DFT results

Calculations on a largely disordered Ca3Hf/ZrO2 stack, interfacial oxygen 4.5 nm⁻² with r2SCAN with HSE06 band edges (remark: a learned potential made the glass; doubtful) yield a Schottky barrier height for holes of 4.422 eV.